DFT results

compound & case & functional & remark & result \\
\hline
reaction CNH* → NH* + C* on Mo/Si-terminated tetragonal MoSi2(110) & - & r²SCAN+rVV10//rev-vdW-DF2 & the same calculation in rev-vdW-DF2 missed its lab check & activation energy (E$_{a}$) relative to the adsorbed reactant state 1.21 eV \\
surface reaction CH$_{2}$NCH_ads → CH$_{2}$NC_ads + H_ads on NiSi(010) terminated by both Ni and Si atoms (axis convention b < a < c) & - & optB88-vdW//rev-vdW-DF2 & the same calculation in rev-vdW-DF2 missed its lab check & activation energy (E$_{a}$) relative to the adsorbed reactant state 1.25 eV \\
CH$_{3}$C(C)C(CH$_{2}$)CH$_{3}$* dissociation to CH$_{3}$C(C)C(CH)CH$_{3}$* + H* over the Ru/Si-terminated CsCl-type RuSi(110) slab & - & rev-vdW-DF2 & this method missed its lab check & activation energy (E$_{a}$) relative to the adsorbed reactant state 0.70 eV \\
the reaction COOH* → CO2* + H* on Ir(111) & - & optB88-vdW//rev-vdW-DF2 & the same calculation in rev-vdW-DF2 missed its lab check & activation energy (E$_{a}$) relative to the adsorbed reactant state 1.03 eV \\
dissociation of adsorbed OH into adsorbed H and O on Mo(111) & - & r²SCAN+rVV10//rev-vdW-DF2 & the same calculation in rev-vdW-DF2 missed its lab check & activation energy (E$_{a}$) relative to the adsorbed reactant state 0.98 eV \\
decomposition of adsorbed CH$_{2}$C(C)CC(CH)CH to adsorbed CH$_{2}$C(C)CCCH and adsorbed CH on the Ru(10$\bar{1}$5) surface & - & rev-vdW-DF2 & this method missed its lab check & activation energy (E$_{a}$) relative to the adsorbed reactant state 0.62 eV \\
AlHCl* → AlH* + Cl* on the Al-terminated RuAl(100) surface & - & rev-vdW-DF2 & this method missed its lab check & activation energy (E$_{a}$) relative to the adsorbed reactant state 0.48 eV \\
the reaction AlCl3F* → AlCl3* + F* on Al/Rh-terminated RhAl(110) & - & rev-vdW-DF2 & this method missed its lab check; only an estimate, as no saddle converged & activation energy (E$_{a}$) relative to the adsorbed reactant state 1.27 eV \\
reaction Ti(CH3CH(CH3)O)3(NH2)* → Ti(CH3CH(CH3)O)3(NH)* + H* on N/Ti-terminated TiN(100) & - & optB88-vdW//rev-vdW-DF2 & the same calculation in rev-vdW-DF2 missed its lab check & activation energy (E$_{a}$) relative to the adsorbed reactant state 1.49 eV \\
SiCl$_{4}$* → SiCl$_{3}$* + Cl* on the Si-terminated C54-TiSi$_{2}$(111) surface & - & optB88-vdW//rev-vdW-DF2 & the same calculation in rev-vdW-DF2 missed its lab check & activation energy (E$_{a}$) relative to the adsorbed reactant state 0.66 eV; transition-state energy relative to the gas-phase reactant 0.17 eV \\
dissociation of cyclo[C(CO)CHCHCHCH]* into cyclo[CCHCHCHCH]* and CO* on Rh(211) & - & r²SCAN+rVV10//rev-vdW-DF2 & the same calculation in rev-vdW-DF2 missed its lab check; the slab's lower magnetic state isn't used & activation energy (E$_{a}$) relative to the adsorbed reactant state 0.71 eV; transition-state energy relative to the gas-phase reactant -3.58 eV \\
the reaction Al(C2H5)Br* → AlBr* + C2H5* on Al-terminated Al3Ti(110) & - & RPBE//rev-vdW-DF2 & - & activation energy (E$_{a}$) relative to the adsorbed reactant state 0.46 eV \\
*Al(C$_{2}$H$_{5}$)Br$_{2}$ → *AlBr$_{2}$ + *C$_{2}$H$_{5}$ on the Al-terminated (110) facet of Al$_{3}$Ta & - & optB88-vdW//rev-vdW-DF2 & the same calculation in rev-vdW-DF2 missed its lab check; the saddle is mainly another motion than the bond's breaking & activation energy (E$_{a}$) relative to the adsorbed reactant state 0.61 eV; transition-state energy relative to the gas-phase reactant -1.53 eV \\
elementary step CHCC* → CH* + C2* on CoAl(110) with mixed Al/Co termination & - & r²SCAN+rVV10//rev-vdW-DF2 & the same calculation in rev-vdW-DF2 missed its lab check; the energy of spin polarization is rev-vdW-DF2's; the barrier may be too low, as DFT didn't follow the whole path; the slab's lower magnetic state isn't used & activation energy (E$_{a}$) relative to the adsorbed reactant state 0.78 eV \\
the reaction CH3* → CH2* + H* on Mo/N-terminated β-Mo2N(001) & - & rev-vdW-DF2 & this method missed its lab check & activation energy (E$_{a}$) relative to the adsorbed reactant state 0.64 eV \\
surface reaction Al(CH$_{3}$)$_{2}$Cl$_{2}$_ads → Al(CH$_{3}$)$_{2}$Cl_ads + Cl_ads on IrAl(110), Al/Ir termination & - & RPBE//rev-vdW-DF2 & - & activation energy (E$_{a}$) relative to the adsorbed reactant state 0.21 eV \\
the reaction CNH* → NH* + C* on Si-terminated TaSi2(10-12) & - & optB88-vdW//rev-vdW-DF2 & the same calculation in rev-vdW-DF2 missed its lab check; the barrier may be far too high, as the path may not begin at the reactant's lowest pose & activation energy (E$_{a}$) relative to the adsorbed reactant state 1.12 eV \\
reaction Al(N(CH3)2)(CH3)* → Al(N(CH3)2)* + CH3* on Al/Sc-terminated Al3Sc(111) & - & r²SCAN+rVV10//rev-vdW-DF2 & the same calculation in rev-vdW-DF2 missed its lab check & activation energy (E$_{a}$) relative to the adsorbed reactant state 1.33 eV \\
the reaction AlH(Me-amd)* → AlH* + Me-amd* on Cu(111) & Me-amd: N,N'-dimethylacetamidinate & optB88-vdW//rev-vdW-DF2 & the same calculation in rev-vdW-DF2 missed its lab check; DFT didn't follow the whole path & activation energy (E$_{a}$) relative to the adsorbed reactant state 1.19 eV \\
surface reaction CH$_{3}$CH$_{2}$CH* → CH$_{3}$CH$_{2}$C* + H* on the Al-terminated γ-TiAl(110) surface & - & rev-vdW-DF2 & this method missed its lab check & activation energy (E$_{a}$) relative to the adsorbed reactant state 0.43 eV \\